Calculated properties

Within PET-MAD-S 1.6 (machine-learned potential), monoclinic Hf$_6$N$_5$(110) surface (space group C2/m) (13.7 Å slab) is found to have a γ$_{surf}$ of 2.57 J/m2. Within HSE06, high-pressure UO$_3$(100) surface (13.0 Å slab) is found to have a γ$_{surf}$ of 0.56 J/m2. Within Stillinger-Weber (force field), orthorhombic HgS(100) surface (space group Pmmn) (8.4 Å slab) is found to have a γ$_{surf}$ of 0.54 J/m2. Within PBEsol, tetragonal Ni$_3$Ti$_5$(110) surface (space group P4/mmm) (10.5 Å slab) is found to have a γ$_{surf}$ of 2.06 J/m2. trigonal Zn$_3$ZrY$_2$(10-10) surface (space group P-3m1) (12.6 Å slab) was studied in HSE06 (remark: doubtful: it includes the strain energy of another functional's geometry), where its γ$_{surf}$ equals 1.35 J/m2. tetragonal Fe$_4$LuGe$_2$(100) surface (space group P4$_2$/mnm) (7.0 Å slab) was studied in HSE12 (remark: doubtful: it includes the strain energy of another functional's geometry), where its γ$_{surf}$ equals 1.73 J/m2. tetragonal NaRbO(100) surface (space group P4/nmm) (8.1 Å slab) was studied in BLYP+D3(BJ) (remark: doubtful: it includes the strain energy of another functional's geometry), where its γ$_{surf}$ equals 1.05 J/m2. Within r2SCAN+D4, rhombohedral AlGa$_3$P$_3$Sb(11-20) surface (space group R3m) (9.9 Å slab) (remark: doubtful: it includes the strain energy of another functional's geometry) is found to have a γ$_{surf}$ of 0.81 J/m2.